Computed values

Q: What does r2SCAN give for substitutional antimony on the silicon site (SbSi) (site 3 of 4) in monoclinic SnSi$_2$N$_4$ (Pm, no. 6) (1 out of 8)?
A: The cell parameter a is 7.849 Å, the length of lattice vector b is 3.081 Å, the length of lattice vector c is 7.949 Å, the average distance from the impurity site to the 4 nearest atoms is 2.029 Å and the volumetric strain based on volume per atom is 1.689 %.